Crystal; System; Theory; Remark; Quadrupole coupling C_Q of ²H [MHz]; Field-gradient asymmetry η
a-In–Ga–Zn–O with cation ratio In:Ga:Zn = 2:3:1; "H atom (neighbours In at 1.86 Å (which has 4 O), In at 1.96 Å (5 O); nearest O at 2.39 and 2.57 Å) at interstitial H (charge -1; as H on metal; nearest metals In at 1.9 Å, In at 2.0 Å, Ga at 2.7 Å, In at 3.1 Å and Zn at 3.2 Å)"; HSE06 on r2SCAN geometries; "such values missed their lab check, which had only other elements; a learned potential made the glass; usually not the lowest form at this charge; includes a lasting rearrangement of the glass"; 0.066; 0.07